Simulation summary

With DFT-PBEsol, we obtain for a (100)-oriented surface of scandium aluminum nitride (Sc₂AlN₃) in C2/m (13.8 Å film) a surface energy σ of 3.07 J/m2.
Calculations on a (11-20)-oriented surface of WTiCP in R3m (7.8 Å film) with DFT-PBE (remark: doubtful: it includes the strain energy of another functional's geometry) yield a surface energy σ of 2.12 J/m2.
Calculations on a (11-20)-oriented surface of lead germanide (PbGe) in R-3m (5.1 Å film) with DFT-PBE (remark: doubtful: it includes the strain energy of another functional's geometry) yield a surface energy σ of 0.29 J/m2.
With rigid-ion Morse (force field), we obtain for a (001)-oriented surface of clinoenstatite-type magnesium metagermanate (7.6 Å film) a surface energy σ of 1.70 J/m2.
With DFT-PBE, we obtain for the (100) surface of monoclinic InGaO3 in C2/m (6.3 Å film) (remark: doubtful: it includes the strain energy of another functional's geometry) a surface energy σ of 0.42 J/m2.
Calculations on a (010)-oriented surface of yttrium scandium indium nitride (YSc₃InN₅) in Imm2 (4.6 Å film) with optB88-vdW (remark: doubtful: it includes the strain energy of another functional's geometry) yield a surface energy σ of 1.19 J/m2.
Calculations on the (010) surface of Zn4S3Se in Cm (3.9 Å film) with r2SCAN+rVV10 (remark: doubtful: it includes the strain energy of another functional's geometry) yield a surface energy σ of 0.51 J/m2.
Calculations on a (100)-oriented surface of ordered Si₂.₅Ge₁.₅C in I-4m2 (5.4 Å film) with PET-OMAD-S (machine-learned potential) yield a surface energy σ of 1.19 J/m2.
Calculations on a (101)-oriented surface of strontium cobalt germanide (SrCo₂Ge₂) in I4/mmm (3.7 Å film) with PET-MAD-S 1.6 (machine-learned potential) yield a surface energy σ of 1.31 J/m2.
Calculations on a (11-20)-oriented surface of rhombohedral lanthanum aluminum oxide (10.7 Å film) with PW91 (remark: doubtful: it includes the strain energy of another functional's geometry) yield a surface energy σ of 1.20 J/m2.
Calculations on a (110)-oriented surface of ordered Sc₀.₅In₀.₅N in P4/mmm (9.1 Å film) with DFT (LDA) (remark: doubtful: it includes the strain energy of another functional's geometry) yield a surface energy σ of 1.19 J/m2.
Calculations on a (110)-oriented surface of tetragonal tungsten disilicide in I4/mmm (9.1 Å film) with DFT-PBEsol yield a surface energy σ of 2.53 J/m2.
Calculations on the (11-20) surface of wurtzite HgSe in P63mc (8.7 Å film) with DFT (LDA) (remark: doubtful: it includes the strain energy of another functional's geometry) yield a surface energy σ of 0.26 J/m2.
With PET-MAD-S 1.6 (machine-learned potential), we obtain for the (110) surface of Na2BrF in P4/mmm (5.6 Å film) a surface energy σ of 0.03 J/m2.
With SevenNet-l3i5 (machine-learned potential), we obtain for a (11-20)-oriented surface of Ga₂CO in P3m1 (8.3 Å film) a surface energy σ of 1.03 J/m2.
Calculations on a (0001)-oriented surface of intermetallic W₃Mn in R-3m (4.5 Å film) with DFT (LDA) yield a surface energy σ of 3.58 J/m2.
With vdW-DF-cx, we obtain for the (001) surface of TaNb2C3 in Immm (9.5 Å film) (remark: doubtful: it includes the strain energy of another functional's geometry) a surface energy σ of 3.47 J/m2.
With SevenNet-l3i5 (machine-learned potential), we obtain for a (100)-oriented surface of ordered Hf₀.₅Zr₀.₅O₂ in P2₁ (5.1 Å film) a surface energy σ of 1.37 J/m2.
Calculations on a (001)-oriented surface of pyrite-type nickel disulfide (11.0 Å film) with DFT-PBE (remark: doubtful: it includes the strain energy of another functional's geometry) yield a surface energy σ of 0.20 J/m2.
With DFT-PBEsol, we obtain for a (111)-oriented surface of iron (Fe) in Fm-3m (3.9 Å film) (remark: doubtful) a surface energy σ of 2.93 J/m2. When Fe (phase not stated) is measured, the mean surface energy is 2.1 J/m² (generally measured just below melting point).
With DFT-PBEsol, we obtain for a (11-20)-oriented surface of cobalt copper silicide (CoCuSi₄) in R-3m (7.7 Å film) a surface energy σ of 1.32 J/m2.
With DFT (LDA), we obtain for a (010)-oriented surface of o-hafnium dioxide in Pca2₁ (5.1 Å film) (remark: doubtful: it includes the strain energy of another functional's geometry) a surface energy σ of 1.94 J/m2.
Calculations on a (110)-oriented surface of ruthenium zinc germanide (Ru₂ZnGe) in P4/mmm (4.2 Å film) with DFT-PBEsol yield a surface energy σ of 1.96 J/m2.
With DFT (LDA), we obtain for a (11-20)-oriented surface of ordered InP₀.₅Sb₀.₅ in R3m (4.4 Å film) a surface energy σ of 0.51 J/m2.